Formula, Space group, Case, Method, Remark, Result
pair of O-on-Se defects facing each other across a suspended 2H-MoSe2 monolayer, -, -, DFT-HSE06, not checked against measurements, binding energy of the complex for neutral pair from neutral constituents (positive = bound) 0.23 eV
Se_S–V_S complex with the vacancy across the layer in free-standing monolayer 2H-MoS2, -, -, rev-vdW-DF2, not checked against measurements, binding energy of the complex for neutral pair from neutral constituents (positive = bound) -0.08 eV
PdAl, P2_13, native Al interstitial (Al_{i}), DFT-r2SCAN, not checked against measurements; its lowest form is Al on Pd's site plus Pd interstitial, binding energy of the complex for Al on Pd's site and Pd interstitial (positive = bound) 1.24 eV
Cl on N's site beside a vacancy of N in free-standing monolayer h-BN, -, -, DFT-HSE06, not checked against measurements, binding energy of the complex for neutral pair from neutral constituents (positive = bound) 2.14 eV
adjacent Hf_W–O_Se complex in free-standing monolayer 2H-WSe2, -, -, r2SCAN+rVV10, not checked against measurements, binding energy of the complex for neutral pair from neutral constituents (positive = bound) 0.48 eV